Q: What does B2GP-PLYP-D3(BJ)//ωB97X-D3(BJ) give for the gas-phase ion-pair formation e⁻ + SiF2(OSiMe3) → SiF(OSiMe3)⁺ + F⁻ + e⁻ (remark: not checked against measurements)?
A: The thermochemical reaction threshold ΔE(0 K) is 10.19 eV.

Task: estimate the PBE0-D3(BJ)//ωB97X-D3(BJ) result for GaBr⁺ formation from gas-phase GaHBr (e⁻ + GaHBr → GaBr⁺ + H + 2e⁻) (remark: not checked against measurements).
Answer: thermochemical reaction threshold ΔE(0 K) 10.51 eV